Calculated properties

1. Cs₃RbLi₂In₂Br₁₂ (R3m): r2SCAN+rVV10 calculated smallest direct gap 2.730 eV